Calculated properties

1. In2GaPAs2 (Pm, #6), neutral In on the Ga site (In_Ga) (next to 3 As and 1 P), 24-atom cell, from the pure elements: r2SCAN formation energy 0.04 eV
2. LaAuAgGe2 (I-4m2): PBEsol formation energy -0.60 eV per atom